GaAlAsSb [P4̄m2], neutral Cuᵢ center, 32 atoms/cell
functional: DFT-r2SCAN
largest shift of a host atom: 0.141 Å

L12 VRh₃, Ti_{V} center, x_Ti = 25%
functional: optB88-vdW
density of states within about 0.4 eV of the Fermi level: 0.745 states/eV per atom

intermetallic Nb₃W₃Mo₂ [Immm]
functional: PET-OMat-S (machine-learned potential)
formation energy: -0.07 eV per atom

Zn₂Cd₃HgS₄Se₂ [P1]
functional: PBEsol+D3
remark: doubtful: it includes the strain energy of another functional's geometry
energy of mixing from Cd3Hg3S4Se2 and Zn3Cd3S4Se2 in the P1 structure: -5.289 meV/atom

magnesium aluminum selenide (Mg₂Al₂Se₅) [P3̄m1], freestanding sheet, 1-layer
functional: PET-OMAD-S+D3(BJ) (machine-learned potential)
cleavage energy: 0.43 J/m²

intermetallic Au₃Ga₂Al, (001) thin film, t_film ≈ 10 Å, surface ∥ parent {001}_tet, Pt replacing the outermost Au
functional: DFT-PBEsol
mean distance to the nearest neighbour: 2.503 Å
height between the outermost atoms: 8.386 Å
distance from a replaced site to the nearest atom of the rest of the film: 2.356 Å

intermetallic RhAl₅ [I4/mcm]
functional: SCAN+rVV10
density of states within about 0.4 eV of the Fermi level: 0.316 states/eV per atom

K3VO4 [I-42m], (100) surface, 8.3 Å film
functional: DFT-r2SCAN
electron affinity: 1.91 eV